Computed values

According to r2SCAN with HSE06's shift, non-crystalline Hf$_{0.35}$Al$_{0.34}$Ta$_{0.31}$O$_{1.98}$ (remark: a learned potential made the glass) has a theoretical Tauc gap of 4.89 eV and a refractive index at 633 nm of 2.001.
At the r2SCAN meta-GGA level, non-crystalline Si$_{0.68}$Ba$_{0.32}$O$_{1.68}$ (remark: a learned potential made the glass) shows a static dielectric constant of 8.19.